Simulation summary

transition-state theory on HSE06-D3(BJ)//r2SCAN+rVV10 run on non-crystalline SiO2 with 4.1 surface OH groups per square nanometer, bis(ethylcyclopentadienyl)ruthenium adsorbed on a full inhibitor layer of (3-aminopropyl)triethoxysilane (bound by APTES + H* → SiC7H18NO2* + C2H6O; 1.4 per nm²), 1.45 nm² periodic slab model (remark: not checked against measurements; one patch of a glass that a learned potential made; the slab has a lower form; with estimated vibrations) finished: Arrhenius activation energy of molecular desorption (250 °C) = 0.78 eV, log10 of the rate constant of molecular desorption in s⁻¹ (150 °C) = 8.9, log10 of the rate constant of molecular desorption in s⁻¹ (250 °C) = 10.7, log10 of the rate constant of molecular desorption in s⁻¹ (350 °C) = 11.9
transition-state theory on HSE06-D3(BJ)//r2SCAN+rVV10 run on amorphous Si3N4 with 4.3 NH2 and 4.3 NH per 100 Å² of surface, HfI4 adsorbed, 1.16 nm² periodic slab model (remark: not checked against measurements; includes a surface proton's move; one patch of a glass that a learned potential made; the slab has a lower form) finished: Arrhenius activation energy of molecular desorption (250 °C) = 2.77 eV, log10 of the rate constant of molecular desorption in s⁻¹ (150 °C) = -14.6, log10 of the rate constant of molecular desorption in s⁻¹ (250 °C) = -8.3, log10 of the rate constant of molecular desorption in s⁻¹ (350 °C) = -4.0, log10 of the rate constant of molecular desorption in s⁻¹ (450 °C) = -0.9